| crystal | case | theory | remark | shortest Al–N bond length [Å] | max. Al-N bond distance [Å] | d(Al–F_ads) [Å] |
|---|---|---|---|---|---|---|
| bare (10-10) face of AlN | surface Al atom (bonded to 3 N, and to F of the adsorbate; level with the adsorbate-free surface's top heavy atom; one of 4 alike) beside reacted MoF6 (split into F4Mo (on Al and N) and 2 × F (on Al)), coverage = 1.08/nm2 | r2SCAN+rVV10 | other products may be lower | 1.78 | 1.92 | 1.81 |